Zn7Sn8BiAs16 [I-4] / HSEsol / D_calc: 5.68 g/cm³ / energy relative to competing phases: 68 meV per atom
AgHg2AlS4 [I-42m], chromium-for-aluminum substitution / the study of a defect (r2SCAN, against HSE06's band edges) / defect formation energy at mid-gap under the most favorable growth conditions: 0.86 eV
LaCuSb2(101) surface [P4/nmm] / r2SCAN+rVV10 / E_surf: 0.9 J m-2
Mg2Pd5Pt4 [P-1] / r2SCAN meta-GGA / magnetic moment: 0.0 μ_B/atom
SrV4O10 [P-1] / r2SCAN+U / D_calc: 3.89 g/cm³ / energy relative to competing phases: -8 meV per atom
Tm2AlSi2(010) surface [Immm] / r2SCAN meta-GGA / E_surf: 1.3 J m-2
Ca2Ni3O8 [C2/m] / r2SCAN+U+rVV10 / bulk modulus B: 151 GPa
Sr3PdSb2 [Pnma], carriers: electrons / HSE06 with spin-orbit coupling where it matters, at 300 K / m*_DOS,e (HSE06): 1.09 mₑ